Calculated properties

## ZnPt2MgSr (I-4m2, no. 119), yttrium dopant on a strontium site, site fraction 1/5
HSE06 results
density of states within about 0.4 eV of the Fermi level: 0.310 states/eV per atom

## Zr2Zn3Ga3 (Pmmm), neutral Ga vacancy (next to 2 Ga, 6 Zn and 4 Zr), 32-atom cell
HSE06 results
density of states within about 0.4 eV of the Fermi level: 0.269 states/eV per atom

## Nb3TaHf4N4 (I4mm, no. 107)
r2SCAN results
density of states within about 0.4 eV of the Fermi level: 0.461 states/eV per atom
energy of mixing from HfNbN and HfTaN in the P4/nmm structure: 0.701 meV/atom

## BaBiSb (C2/c)
rev-vdW-DF2 results
density of states within about 0.4 eV of the Fermi level: 0.509 states/eV per atom

## Ga3Rh2Ru (P-3m1, no. 164), neutral gallium vacancy (next to 7 Rh and 1 Ru), simulation box of 36 atoms
PBEsol results
remark: doubtful
density of states within about 0.4 eV of the Fermi level: 0.358 states/eV per atom

## Au3CuEu2Ge4 (C222, no. 21)
PBEsol results
density of states within about 0.4 eV of the Fermi level: 1.568 states/eV per atom
spin polarisation near the Fermi level: 80.49 %
largest spin moment on one atom: 6.495 μB
energy of mixing from EuCu2Ge2 and EuAu2Ge2 in the I4/mmm structure: 2.064 meV/atom

## InZr4Sc (C2/m, no. 12), niobium dopant on a scandium site, site fraction 1/6
r2SCAN results
density of states within about 0.4 eV of the Fermi level: 1.083 states/eV per atom

## Mg14NiSn (Amm2), neutral Mg vacancy (site 1 of 7), 32-atom cell
r2SCAN results
density of states within about 0.4 eV of the Fermi level: 0.380 states/eV per atom

## ZrHfCa2Sb4 (P2/m, no. 10), bismuth dopant on an antimony site (next to 3 Ca, 1 Hf and 2 Zr), site fraction 1/16
vdW-DF-cx results
density of states within about 0.4 eV of the Fermi level: 0.280 states/eV per atom

## ZnPd14Sc (P4/mmm, no. 123)
r²SCAN+SOC results
density of states within about 0.4 eV of the Fermi level: 1.027 states/eV per atom

## ScLa2Te2S2 (I4/mmm, no. 139), neutral antisite tellurium on the sulfur sublattice, simulation box of 35 atoms
PBEsol results
density of states within about 0.4 eV of the Fermi level: 0.607 states/eV per atom

## alpha-FeSi2, platinum dopant on a silicon site, 25% Pt-doped
PBEsol results
density of states within about 0.4 eV of the Fermi level: 0.818 states/eV per atom

## V2Hf3Se9Te (P3m1, no. 156), niobium dopant on a vanadium site (next to 6 Se), site fraction 1/6
r2SCAN results
density of states within about 0.4 eV of the Fermi level: 0.294 states/eV per atom
spin polarisation near the Fermi level: 72.34 %
net spin moment of the cell: 6.515 μB
largest spin moment on one atom: 1.720 μB

## Sn5Ge9 (Imm2, no. 44)
vdW-DF3-opt1 results
density of states within about 0.4 eV of the Fermi level: 0.099 states/eV per atom

## RhY3Si3 (P-1, no. 2), platinum dopant on a rhodium site, site fraction 1/4
r²SCAN+SOC results
density of states within about 0.4 eV of the Fermi level: 0.548 states/eV per atom

## InAg2 (P-62m, no. 189)
LDA results
remark: doubtful: the k-mesh, or the interpolation on it, may be too coarse
density of states within about 0.4 eV of the Fermi level: 0.282 states/eV per atom

## Cu3Au-type Cu3Pd, tantalum dopant on a palladium site, site fraction 1/8
HISS results
density of states within about 0.4 eV of the Fermi level: 0.230 states/eV per atom

## Al7Cu2Ag5 (P-6m2, no. 187), mercury dopant on an aluminum site (site 4 of 4), 14.3% Hg-doped
r2SCAN results
density of states within about 0.4 eV of the Fermi level: 0.227 states/eV per atom

## GaFeGe (Fddd, no. 70), tin dopant on a germanium site, 25% Sn-doped
HSE06 results
density of states within about 0.4 eV of the Fermi level: 0.329 states/eV per atom
spin polarisation near the Fermi level: -3.60 %
net spin moment of the cell: 10.46 μB
largest spin moment on one atom: 2.963 μB

## Mo2W2Ta3P7 (P3m1, no. 156), titanium dopant on a tungsten site (site 1 of 2), site fraction 1/6
PBEsol results
density of states within about 0.4 eV of the Fermi level: 0.361 states/eV per atom

## Bi6LaCa (P4/mmm, no. 123), silicon dopant on a bismuth site (next to 8 Bi and 4 Ca), site fraction 1/24
TM results
density of states within about 0.4 eV of the Fermi level: 0.572 states/eV per atom

## ZnNb6BaO9 (Pmm2, no. 25), middle one of the dopant pairs
PBEsol results
density of states within about 0.4 eV of the Fermi level: 0.322 states/eV per atom

## Ti2Zr3Hf3N8 (Cm, no. 8), neutral zirconium vacancy (site 2 of 3), simulation box of 48 atoms
HSE06 results
density of states within about 0.4 eV of the Fermi level: 0.251 states/eV per atom

## Al4IrYSi2 (P4/mmm, no. 123), palladium dopant on an iridium site, site fraction 1/4
HSE06 results
density of states within about 0.4 eV of the Fermi level: 0.242 states/eV per atom

## Zn3Cu2Hf3 (P-62m, no. 189), cadmium dopant on a copper site, site fraction 1/6
r²SCAN+rVV10 results
density of states within about 0.4 eV of the Fermi level: 0.655 states/eV per atom

## ZnCo3Sc4 (P4/mmm, no. 123), aluminum dopant on a zinc site, site fraction 1/4
PBEsol results
density of states within about 0.4 eV of the Fermi level: 0.570 states/eV per atom
spin polarisation near the Fermi level: 7.87 %
largest spin moment on one atom: 0.441 μB

## Cr3Si-type PtV3, gallium dopant on a platinum site, site fraction 1/8
PBEsol results
density of states within about 0.4 eV of the Fermi level: 1.141 states/eV per atom

## Ni3Sn (P63/mmc)
vdW-DF3-opt1 results
remark: doubtful: the average over energy may be far from the value at the Fermi level itself, and can even change the other way
density of states within about 0.4 eV of the Fermi level: 0.825 states/eV per atom

## PdAu (Pmma), neutral Pd vacancy, 32-atom cell
r2SCAN results
density of states within about 0.4 eV of the Fermi level: 0.810 states/eV per atom

## Al2TaSr3O9 (P-3m1, no. 164), barium dopant on a strontium site (site 2 of 2), site fraction 1/9
PBEsol results
density of states within about 0.4 eV of the Fermi level: 0.364 states/eV per atom

## ZnMg5 (P4/mmm, no. 123), neutral magnesium vacancy (site 2 of 3), simulation box of 54 atoms
HSE06 results
density of states within about 0.4 eV of the Fermi level: 0.365 states/eV per atom

## A15 SnTa3, cadmium dopant on a tantalum site, site fraction 1/24
PBEsol results
density of states within about 0.4 eV of the Fermi level: 0.798 states/eV per atom